Computed values

[transition-state theory on optB88-vdW//r2SCAN+rVV10] clean W(110), reaction thiophene → C4H4S* (with its ring open), 1.13 nm² cell, gas at 10 Pa (remark: r2SCAN+rVV10 missed its lab check on sticking probabilities; the saddle may be that of another motion): common logarithm of the net per-site reaction rate in s⁻¹ at 150 °C, competition from other reactions ignored = 4.4, common logarithm of the net per-site reaction rate in s⁻¹ at 250 °C, competition from other reactions ignored = 4.4, common logarithm of the net per-site reaction rate in s⁻¹ at 350 °C, competition from other reactions ignored = 4.4, common logarithm of the net per-site reaction rate in s⁻¹ at 450 °C, competition from other reactions ignored = 4.3